Calculated properties

Crystal, Space group, System, Functional, Remark, Result
tetragonal GaInCu2S4, I-4, -, GW (G0W0@r2SCAN), -, calculated Eg^dir 1.61 eV; calculated Eg (with SOC) 1.60 eV; calculated lowest direct bandgap including spin-orbit interaction 1.60 eV
Ba2MgF6, I4/mmm, electrons, HSE06+SOC, -, largest ratio of power factor to scattering time at room temperature 3.9 ×10¹⁰ W/(m K² s); largest ratio of power factor to scattering time at 600 K 14 ×10¹⁰ W/(m K² s); largest ratio of power factor to scattering time at 900 K 26 ×10¹⁰ W/(m K² s)
hexagonal Al3FeSc2, P6_3/mmc, -, r2SCAN+SOC, -, m_orb(Fe) for M ∥ [120] 0.058 μ_B; orbital magnetic moment of iron with spins along the a axis 0.058 μ_B
Hf3GeO8, P-43m, "Cr on Hf's site, in the growth that favours it most", r2SCAN with HSE06 band edges, -, ΔEf(q = -4) with the Fermi energy at the VBM 19.95 eV
orthorhombic AlGaAuCa, Cmc2_1, Au-197 Moessbauer spectrometry, r²SCAN, -, quadrupole splitting (QS) at the Au site -0.83 mm/s; EFG tensor eigenvalue Vzz for Au -6.93 ×10²¹ V/m²; EFG asymmetry parameter η at the Au site 0.89
GaTe/BiTeI vdW heterojunction, -, -, r2SCAN+rVV10 with HSE06 band edges, this method failed a lab check: barrier for holes, Ev(BiTeI) - Ev(GaTe) -0.640 eV
monoclinic Fe2CdRbCl8, C2/m, -, HSE06, -, calculated electronic band gap 0.34 eV
cubic Mo2Ca3Si3O12, Ia-3d, evaluated at temperature T = 600 K, r2SCAN+U, -, upper cut-off frequency enclosing 50% of the integrated spectral thermal conductivity κ(ω) for 100 nm grains 89 cm^-1; upper cut-off frequency enclosing 90% of the integrated spectral thermal conductivity κ(ω) for 100 nm grains 239 cm^-1
cubic ruthenium diselenide, -, -, r²SCAN, -, m_pol (holes) 1.6 m_0
monoclinic SnMn2Sr2O8, C2/m, -, r2SCAN+U, -, Sr a-axis RMS displacement at 298 K 0.073 Å; root mean square displacement (RMSD) of Sr along the crystallographic b axis at 298 K 0.080 Å; root-mean-square displacement of strontium along the c axis at 298 K 0.074 Å; Mn a-axis RMS displacement at 298 K 0.067 Å; root mean square displacement (RMSD) of Mn along the crystallographic b axis at 298 K 0.060 Å; root-mean-square displacement of manganese along the c axis at 298 K 0.059 Å
orthorhombic potassium superoxide, Immm, -, r²SCAN, -, fully spin-polarised energy range at the top of the valence band 0.63 eV; opposite-spin conduction band edge above the CBM 4.41 eV
orthorhombic MoCr2MnO8, Cmmm, -, r²SCAN, -, paramagnetic Curie–Weiss temperature 155 K
orthorhombic IrCuSiS4, Imma, -, r²SCAN, -, EFG tensor eigenvalue Vzz for Ir -8.53 ×10²¹ V/m²; EFG asymmetry parameter η at the Ir site 0.52; modulus of the iridium nuclear quadrupole coupling e²Qq/h 168 MHz; highest ν_NQR(Ir) 87.9 MHz
CuHgPuO5, C2/c, -, r2SCAN+U, -, EFG tensor eigenvalue Vzz for Hg -58.9 ×10²¹ V/m²; EFG asymmetry parameter η at the Hg site 0.43
Fe2NbSn, Fm-3m, -, r2SCAN+SOC, -, Fe orbital moment for magnetization along the c axis 0.054 μ_B; orbital magnetic moment of iron with spins along the a axis 0.057 μ_B
cubic SrFeCmHfO6, F-43m, -, r2SCAN+SOC, -, MAE/V 0.20 MJ/m³; E_MAE 0.079 meV per magnetic atom